a shorted capacitor of wurtzite Al0.67Sc0.33N (0001) between IrO2-ended SrIrO3(001) electrodes, 8 cation planes thick, ordered alloy with zigzag chains of the rarer cation, cubic perovskite SrIrO3 strained to fit the film, single domain, polarity named as it started, at the interface that the polarization points toward by r²SCAN+rVV10 (remark: not checked against measurements; the electrode is strained by up to 5.1%; the film didn't stay uniform, so its phase and any polarization are only the starting ones; an electrode reconstructed; an interface reacted) => area-normalised count of contacts from film nitrogen to electrode iridium 6.0 per nm², minimum N(film)–Ir(electrode) interatomic distance d_min 2.23 Å, average N–Ir contact length (N in the film, Ir in the electrode) 2.35 Å, area-normalised count of contacts from film aluminum to electrode iridium 12.1 per nm², minimum Al(film)–Ir(electrode) interatomic distance d_min 2.48 Å, average Al–Ir contact length (Al in the film, Ir in the electrode) 2.76 Å
SiH3N(C(CH3)(NCH(CH3)2))(CH(CH3)2)* → iPr-amd* + SiH3* on Ni/Si-terminated NiSi(010) (axes b < a < c), iPr-amd: N,N'-diisopropylacetamidinate by r²SCAN+rVV10//rev-vdW-DF2 (remark: not checked against measurements; a lower, chelated state may have been missed; a pose with a barely broken bond is lower) => reaction energy for separately adsorbed reactants and products -0.69 eV
AlN, substitutional vanadium impurity at the Al site, charge 0, spin 1, about C3v symmetry, nucleus: Al with 4 N at 1.88 to 1.90 Å, 3.13 Å from the atom with the most spin, mean of 6 alike by hybrid DFT (HSE06) (remark: the isotropic part lacks core polarization) => ²⁷Al principal hyperfine constant Aii (smallest in magnitude) 6.61 MHz, intermediate-magnitude principal value of the ²⁷Al hyperfine tensor 6.78 MHz, largest-magnitude principal value of the ²⁷Al hyperfine tensor 9.19 MHz
free-standing (001) slab of monoclinic (P21/c) ZrO2 with 6 cation layers, 2 × 1 lateral supercell, no passivation, Sm_Zr ×2 and V_O ×1 per 54 Å² cell, dopants in the mid-slab layers by r²SCAN+rVV10 (remark: not checked against measurements; the doped film is only metastable; the k-mesh can miss a band edge; 4f levels left out) => ionization energy (IE) on the side with the higher vacuum energy 8.14 eV, ionization potential (IP) at the face with the lower vacuum level 7.55 eV, electron affinity (EA) at the higher-vacuum-level face 4.51 eV, electron affinity (E_vac − EC), lower-E_vac surface 3.93 eV, theoretical electronic band gap (counting any surface states) 3.6 eV